DFT results

According to PBEsol+DMFT, TiAl2CaO6 (R3) has a maximum long-time d-shell magnetic moment in the paramagnetic phase of 0.033 Bohr magnetons and a largest instantaneous d-shell magnetic moment of 1.152 Bohr magnetons.
According to PBEsol+DMFT, PbNi2Pt (I-4m2) has a maximum long-time d-shell magnetic moment in the paramagnetic phase of 0.283 Bohr magnetons, a largest instantaneous d-shell magnetic moment of 0.994 Bohr magnetons and a quasiparticle mass renormalization of 1.805.